DFT results

GGA-PBEsol run on KMgNiO₆I (P312), (0001) plane strained biaxially by +2.4% (remark: doubtful) finished: hole effective mass (harmonic mean over directions) = 8.177 m0
GGA-PBE run on alpha-cristobalite SiO2 (P41212), +3.6% biaxial strain in the (001) plane finished: calculated VBM–CBM gap = 5.43 eV; vs observed: unstrained SiO2 (α-quartz, P3121): band gap 8.9 eV
GGA-PBE run on HfZr2TiO8 (P-4m2), at 4 GPa finished: unit-cell edge length a = 3.546 Å, c = 10.41 Å, mass density = 6.811 g/cc, mean nearest-neighbor separation = 2.029 Å, d_min(Zr–first shell) = 2.039 Å, maximum first-shell bond length around zirconium = 2.049 Å
HSE06 run on AgBiCl4, sheet finished: calculated minimum vertical band gap = 2.973 eV